In₂AgAsTe₂ (I4̄m2) by PBEsol => lowest optical-branch frequency at the BZ center (negative for an imaginary mode) 29.59 cm⁻¹, κl,avg (300 K) 3.090 W/m-K, lattice thermal conductivity perpendicular to the c axis at 300 K 3.372 W/m-K, lattice thermal conductivity (κxx + κyy + κzz)/3 at 300 K with one isotope per element 3.103 W/m-K
ZnAuHf (P6̄m2) by PBEsol => lowest optical-branch frequency at the BZ center (negative for an imaginary mode) 82.28 cm⁻¹, ρab (phonon-limited, 300 K) 41.77 μΩ-cm, phonon contribution to the c-axis resistivity at 300 K 13.70 μΩ-cm, total EPC strength λ 0.589, electron mean free path at 300 K 4.662 nm
Sn₃SeTe₂ (P3̄m1), at the lattice parameters of Ge₃SeTe₂ by LDA => lowest optical-branch frequency at the BZ center (negative for an imaginary mode) 85.35 cm⁻¹
AlBN₂ (P3m1), at 2.5 GPa by PBEsol => lowest optical-branch frequency at the BZ center (negative for an imaginary mode) 301.4 cm⁻¹, κl,avg (300 K) 38.90 W/m-K, lattice thermal conductivity perpendicular to the c axis at 300 K 33.97 W/m-K, κL,c(300 K) 48.75 W/m-K, lattice thermal conductivity (κxx + κyy + κzz)/3 at 300 K with one isotope per element 39.30 W/m-K
NbHfZrN₃ (P3m1) by HSE06 => lowest optical-branch frequency at the BZ center (negative for an imaginary mode) 125.9 cm⁻¹
Pb₂TlRbCl₆ (R3) by HSE06 => lowest optical-branch frequency at the BZ center (negative for an imaginary mode) 36.57 cm⁻¹
β-MoB (Cmcm), +1.2% biaxial strain in the (100) plane by HSE06 => lowest optical-branch frequency at the BZ center (negative for an imaginary mode) 202.5 cm⁻¹
InTi (P4/mmm), at the lattice parameters of MnIn by PBEsol => lowest optical-branch frequency at the BZ center (negative for an imaginary mode) 225.7 cm⁻¹